DFT results

| Compound | Functional | Energy difference ΔE with respect to the Pbca phase [meV atom⁻¹] |
|---|---|---|
| tetragonal hafnium(IV) oxide | PBE | 46.32 |